Computed values

| formula | system | theory | remark | result |
|---|---|---|---|---|
| adsorbate-free Cu(111) | Br atom (bonded to Ti, and to Cu of the surface; one of 2 alike) of intact adsorbed TiBr4, 1.14 nm⁻² coverage | r2SCAN+rVV10 | - | interatomic distance between bonded Br and Ti atoms 2.50 angstrom; Br(adsorbate)-Cu(surface) bond distance 2.53 angstrom; Δz above the uppermost heavy atom of the adsorbate-free surface 2.7 angstrom |
| adsorbate-free Ru(0001) | Br atom (bonded to Ti, and to 3 Ru of the surface; one of 2 alike) of intact adsorbed TiBr4, 0.99 nm⁻² coverage | r2SCAN+rVV10 | partly dissociated, with a bond stretched by over 18% | interatomic distance between bonded Br and Ti atoms 2.87 angstrom; minimum Br–Ru bond distance to the substrate 2.63 angstrom; maximum bond length r_max(Br–Ru_surf) 2.68 angstrom; Δz above the uppermost heavy atom of the adsorbate-free surface 2.2 angstrom |